Calculated properties

[AMSET without the carriers' screening of phonons (r2SCAN's bands fitted to HSE06's, with spin-orbit coupling)] potassium barium antimonide (KBaSb) [F-43m, #216], temperature: 900, bands: hse06, carriers: holes, doping: 19: mobility of holes at 900 K by AMSET = 0.0 cm²/(V s), mobility of holes at 900 K by AMSET along the second-best axis = 0.0 cm²/(V s), share of polar phonons in the pure crystal's scattering of holes at 900 K = 90 %, rate at which polar phonons scatter holes in the pure crystal at 900 K = 835.6 per ps, mobility with 10¹⁹ holes per cm³ at 900 K by AMSET = 0.0 cm²/(V s), conductivity with 10¹⁹ holes per cm³ at 900 K by AMSET = 1 S/cm
[HSE] zirconium titanium oxide (Zr3TiO8) [P21/c, #14]: calculated least direct gap = 4.26 eV